Computed values

When ordered ZnS0.6Te0.4 (R3m) is calculated with DFT (LDA) (remark: doubtful: the gap is so narrow that the bands may be crossed or inverted), the calculated band gap Eg is 0.12 eV. We ran r²SCAN+D3(BJ) on GaAl3P2As2 (P3m1) and found that its calculated band gap Eg is 1.73 eV.